Simulation summary

According to DFT-PBEsol, Al1 Cu1 [P4/mmm] (uniaxial [110] strain of -1.5%) has a density of states within about 0.2 eV of the Fermi level of 0.336 states/eV per atom, a mean Fermi velocity of 9.288 10⁵ m/s, an energy relative to the unstrained cell of 1.477 meV/atom and a uniaxial stress, positive in tension of -1.717 GPa. According to DFT-PBEsol, Al4 Co2 Ni1 [Cm] has a density of states within about 0.2 eV of the Fermi level of 0.492 states/eV per atom, a spin polarisation near the Fermi level of -15.27 % and a largest spin moment on one atom of 0.397 μB. According to DFT-PBE, Sr2TiRuO6 [I4/m] (+1% biaxial strain in the (100) plane) has a density of states within about 0.2 eV of the Fermi level of 0.596 states/eV per atom, an energy relative to the unstrained cell of 2.206 meV/atom and a mean in-plane stress, positive in tension of 3.060 GPa. At the DFT-PBEsol level, Fe5 Mn2 Pt1 [Amm2] (lattice parameters set to Mn2Fe5Ni values) shows a density of states within about 0.2 eV of the Fermi level of 1.461 states/eV per atom, a spin polarisation near the Fermi level of 8.23 % and a largest spin moment on one atom of 2.158 μB. According to DFT-PBE, Ca1 Cu1 Mg1 S3 [P-6] (uniaxial [0001] strain of +3%) has a density of states within about 0.2 eV of the Fermi level of 0.473 states/eV per atom, an energy relative to the unstrained cell of 6.661 meV/atom and a uniaxial stress, positive in tension of 3.508 GPa. According to DFT-PBEsol, Cl6 Cs2 Cu1 In1 [Fm-3m] (remark: doubtful) has a density of states within about 0.2 eV of the Fermi level of 0.096 states/eV per atom. At the DFT-PBE level, Cd3 Hg3 P4 [P-42m] shows a density of states within about 0.2 eV of the Fermi level of 0.285 states/eV per atom. At the DFT-PBEsol level, Ga2NP [P3m1] (+1.2% uniaxial strain along [0001]) shows a density of states within about 0.2 eV of the Fermi level of 0.093 states/eV per atom, an energy relative to the unstrained cell of 1.491 meV/atom and a uniaxial stress, positive in tension of 2.584 GPa. At the DFT (LDA) level, Ir1 O4 Ti1 [Cmmm] shows a density of states within about 0.2 eV of the Fermi level of 0.364 states/eV per atom. According to DFT-PBEsol, Mn1 O2 Zn1 [P3m1] (uniaxial [1-100] strain of +1.6%) (remark: not the ground state) has a density of states within about 0.2 eV of the Fermi level of 0.104 states/eV per atom, a spin polarisation near the Fermi level of 77.72 %, a largest spin moment on one atom of 4.357 μB, an energy relative to the unstrained cell of 0.875 meV/atom and a uniaxial stress, positive in tension of 1.350 GPa. According to DFT (LDA), Bi2 Ni3 Sn2 [C2/m] (-1.5% (001) biaxial strain) has a density of states within about 0.2 eV of the Fermi level of 0.449 states/eV per atom, an energy relative to the unstrained cell of 3.929 meV/atom and a mean in-plane stress, positive in tension of -2.383 GPa. At the DFT (r2SCAN) level, Mo1 N2 Zr1 [R-3m] shows a density of states within about 0.2 eV of the Fermi level of 0.516 states/eV per atom and a mean Fermi velocity of 4.820 10⁵ m/s.